DFT results

At the PET-OMAD-S (machine-learned potential) level, hexagonal Ga₃RhCa₃Ge₂ (P6̄2m) shows a volume of 19.5 Å^3/atom. According to B1WC, a neutral sulfur vacancy (V_S) (site 1 of 4) in monoclinic PtSn₃S₆Te₂ (Cm) (supercell of 24 atoms) (remark: doubtful) has a computed largest eigenvalue gap in the neighborhood of the Fermi level of 0.621 eV and a computed HOMO-LUMO gap of 0.621 eV. According to MS1, a neutral iodine vacancy (V_I) in trigonal chromium(III) iodide (P3̄1m) (supercell of 24 atoms) has a M_tot per cell of 19 μ_B and a highest spin moment of any atom of 3.436 μ_B. According to optPBE-vdW, the neutral lanthanum self-interstitial (Laᵢ) in orthorhombic ZnPd₄La (Cmmm) (36-atom host supercell, chemical potentials taken from the elemental phases) (remark: doubtful: it includes the strain energy of another functional's geometry) has a ΔEf of 1.67 eV. According to r2SCAN meta-GGA, a neutral S interstitial in Ba3OS2 (P-3m1) (24-atom cell) has a maximum displacement of a host atom from its unrelaxed position of 1.605 Å. According to HSE06 hybrid DFT, a (100)-oriented surface of tetragonal Cd₂SeTe (P4/nmm) (film thickness 8.3 Å) has a computed direct gap Eg,dir of 1.711 eV. According to HSE06 hybrid DFT, Fe substituting for Rh in TiRh3 (P63/mmc) (1 in 18) (remark: doubtful: it includes the strain energy of another functional's geometry) has a substitution energy of 0.37 eV. At the rSCAN level, a neutral N interstitial in Nb4AlB (P4/mcc) (24-atom cell) shows a density of states N(E) averaged over approximately EF ± 0.4 eV of 0.490 states/eV per atom. At the MACE-MPA-0 (machine-learned potential) level, trigonal Al₂In₂AsSb₃ (P3m1) shows a bulk modulus B of 47 GPa. According to r2SCAN meta-GGA, Zr10Ti2PdIn3 (Pmm2) (close pair) has a minimum Ti–Ti separation of 2.933 Å. According to r2SCAN meta-GGA, RbNa2Au3Bi2 (R-3m) has an E_f of -0.40 eV/atom. According to r2SCAN+SOC, Sc2BiS (R-3m) has a volume of 21.9 Å^3/atom. At the HSE06 hybrid DFT level, a substitutional tantalum impurity at the hafnium site (Ta_Hf) in tetragonal Ni₂TiHfGe₄ (P4mm) (substituted fraction x = 1/4) shows a substitution energy of 0.96 eV. At the PET-OMat-S (machine-learned potential) level, a (001)-oriented surface of tetragonal PbLa (I4₁/amd) (film thickness 22.1 Å) shows a surface energy γ of 0.47 J/m^2. According to r2SCAN meta-GGA, an ultrathin sheet of Pt₂MnSe₆ has a cell length a of 3.661 Å, a length of lattice vector b of 18.93 Å and a thickness excluding van der Waals radii of 2.738 Å. At the r2SCAN meta-GGA level, a neutral iridium vacancy (V_Ir) (site 2 of 2) in hexagonal RhIr₆Mo (P6̄m2) (supercell of 24 atoms) shows a mean radial shift ⟨Δr⟩ of the defect's first neighbours (negative if inward) of -0.030 Å and a maximum displacement of a host atom from its unrelaxed position of 0.090 Å.